DFT results

Within r²SCAN, a Si dangling bond (backed by two O and one Si) with P in place of the Si near the interface of SiO2 on Si0.75Ge0.25(110) strained to Si (1.4 Å from interface 1 on the amorphous SiO2 side) (remark: one site in one model; shallow levels aren't counted) is found to have a stable charge from the valence band maximum to the conduction band minimum of Si0.75Ge0.25 of 0.00 e. a Si dangling bond (backed by two Si and one Ge) with P in place of the Si near the interface of HfO2/SiO2 on Si0.75Ge0.25(001) strained to Si (0.5 Å into the Si0.75Ge0.25 from interface 1, its upper (001) face against SiO2) was studied in HISS (remark: one site in one model; shallow levels aren't counted), where its stable charge from the valence band maximum to the conduction band minimum of Si0.75Ge0.25 equals 0.00 e.